| Compound | Symmetry | Theory | Remark | Enthalpy of mixing ΔH_mix from the P63mc end members GaP and AlP [meV atom⁻¹] |
|---|---|---|---|---|
| AlGa2P3 | Cmc21 | DFT (LDA) | doubtful: it includes the strain energy of another functional's geometry | 2.465 |